First-principles data

According to detailed balance with unit sticking on rev-vdW-DF2, CH3CH2CH3 adsorbed on Al/Cu-terminated θ-CuAl2 (101) slab (remark: this method missed its lab check on binding energies) has a log10 of the rate constant for desorption in s⁻¹ at 200 °C of 12.4, a log10 of the rate constant for desorption in s⁻¹ at 300 °C of 12.7 and a log10 of the rate constant for desorption in s⁻¹ at 400 °C of 12.9.